Calculated properties

monoclinic Al3As2P (Cm, monoclinic), neutral As-site vacancy (site 3 of 4), 36-atom cell by HSE06 => calculated widest gap near the Fermi level 0.748 eV, calculated gap between filled and empty levels 0.575 eV, net spin moment of the cell 1 μB, largest spin moment on one atom 0.061 μB
trigonal ordered K1.5Na0.5TeO4 (P-3m1, trigonal) by revPBE+D3 (remark: doubtful: it includes the strain energy of another functional's geometry) => formation energy -1.47 eV per atom
monoclinic CCl4OSc4 (P2/m, monoclinic), two-dimensional structure, 1 layer by PBE+D3(BJ) => density of states within about 0.2 eV of the Fermi level 0.310 states/eV per atom
monoclinic ordered In0.5Ga0.5Se0.5Te0.5 (Cm, monoclinic), two-dimensional structure, 1 layer by GLLB-SC => mean electron effective mass 0.23 electron masses
2H-S2Sn (P-3m1, trigonal), Sb on the Sn site, 1 in 9 by HSE06+D3(BJ) => calculated gap between filled and empty levels 0.146 eV, largest spin moment on one atom 0.191 μB
trigonal O2Sn (P3_221, trigonal), (0001) surface, 6.3 Å film by HSE06 => electron affinity 5.99 eV [expt.: O2Sn (P42/mnm): electron affinity = 4.9 eV]
orthorhombic ordered Hf0.5Ti0.5Si2 (Amm2, orthorhombic) by LDA => density of states within about 0.4 eV of the Fermi level 0.266 states/eV per atom
rhombohedral BaFNSr (R3m, rhombohedral), (11-20) surface, 5.8 Å film by PBE+D4 => ionization potential 2.20 eV